## Fe3Sn in P63/mmc, No. 194, (10-10) surface, 13.9 Å film
r2SCAN results
remark: doubtful: it includes the strain energy of another functional's geometry
surface energy σ: 1.12 J/m^2

## Cd2OS in I-42d, (110) surface, 7.7 Å film
vdW-DF3-opt1 results
remark: doubtful: it includes the strain energy of another functional's geometry
surface energy σ: 0.67 J/m^2

## Ru5Si4Ta in P4/mmm, No. 123, (110) surface, 4.1 Å film
HISS results
remark: doubtful: it includes the strain energy of another functional's geometry
surface energy σ: 2.40 J/m^2

## CoPt2Rh6 in C2/m, No. 12, (100) surface, 16.2 Å film
PBEsol results
surface energy σ: 2.93 J/m^2

## CCaFO3Rb in P-6m2, No. 187, (11-20) surface, 10.2 Å film
PBEsol results
surface energy σ: 0.41 J/m^2

## Au2Nb2Rh in Immm, No. 71, (010) surface, 8.0 Å film
HSE06 results
remark: doubtful: it includes the strain energy of another functional's geometry
surface energy σ: 2.17 J/m^2

## Mo3Nb4W2 in P-3m1, No. 164, (11-20) surface, 9.0 Å film
MACE-MPA-0 (machine-learned potential) results
surface energy σ: 2.66 J/m^2

## Zr3AlN in Cmcm, (110) surface, 12.8 Å film
PBEsol results
surface energy σ: 2.25 J/m^2

## O2S2SnSr2 in C2/m, No. 12, (010) surface, 3.8 Å film
PBEsol results
surface energy σ: 0.57 J/m^2

## CuPd2Ta in P4/mmm, No. 123, (110) surface, 6.0 Å film
rMS-RPBEl results
remark: doubtful: it includes the strain energy of another functional's geometry
surface energy σ: 1.94 J/m^2

## InAl3P2Sb2 in P3m1, (11-20) surface, 8.3 Å film
r2SCAN results
surface energy σ: 0.56 J/m^2

## BiInMg2 in Pmmn, No. 59, (100) surface, 13.3 Å film
PBEsol results
remark: doubtful: the cells may differ in a second way, such as a distortion that only some of them made, so their differences needn't come from the stated change
surface energy σ: 0.41 J/m^2

## Ag3Zr4 in I4/mmm, No. 139, (100) surface, 5.0 Å film
r2SCAN+SOC results
remark: doubtful: it includes the strain energy of another functional's geometry
surface energy σ: 1.75 J/m^2

## Ca3Mg4Sc in P4/mmm, No. 123, (110) surface, 13.4 Å film
HSE06 results
remark: doubtful: it includes the strain energy of another functional's geometry
surface energy σ: 0.68 J/m^2

## L12 MnPd3 in Pm-3m, (111) surface, 4.4 Å film
PBEsol+SOC results
surface energy σ: 1.69 J/m^2

## Pt4RhV5 in P4/mmm, No. 123, (110) surface, 3.8 Å film
PBEsol results
surface energy σ: 2.80 J/m^2